rMS-RPBEl run on BaMg2Se2S in Imm2, orthorhombic finished: alloy formation enthalpy from the Immm parent compounds BaMg2S3 and BaMg2Se3 = 2.346 meV/atom
optB86b-vdW run on Ba2Mg4Se5S in C2, monoclinic (remark: doubtful: it includes the strain energy of another functional's geometry) finished: alloy formation enthalpy from the Immm parent compounds BaMg2S3 and BaMg2Se3 = 0.552 meV/atom